Calculated properties

crystal & case & theory & remark & result \\
\hline
α-cristobalite SiO₂(101) with single silanols (one OH per surface Si) at 4.9 per nm² & reaction O-H* + MoOCl4 → O-MoOCl3* + HCl (first ligand exchange), cell cross-section 1.63 nm² parallel to the surface & r²SCAN+rVV10 & - & Mo-O bond length of the newly formed bond in the product 1.87 Å \\
hydroxylated monoclinic ZrO₂ (1̄11) surface with a bridging OH density of 4.5 nm⁻² & reaction MoCl5 → MoCl4* + Cl*, cell footprint 1.33 nm² & r²SCAN+rVV10 & other bonds change too & length of the new Mo-O bond in the product 1.72 Å; length of the new Cl-Zr bond in the product 2.51 Å \\
amorphous WO3 with 4.1 OH per nm² (a model of tungsten's native oxide) & reaction MoOCl4 → MoOCl3* + Cl*, 1.46 nm² cell & r²SCAN+rVV10 & one patch of a glass that a learned potential made & length of the new Mo-O bond in the product 1.80 Å; length of the new Cl-W bond in the product 2.38 Å \\
clean a-HfO₂ surface & reaction MoOCl4 → MoOCl3* + Cl*, cell footprint 1.19 nm² & r²SCAN+rVV10 & one patch of a glass that a learned potential made; other bonds change too & length of the new Mo-O bond in the product 1.88 Å; length of the new Cl-Hf bond in the product 2.39 Å \\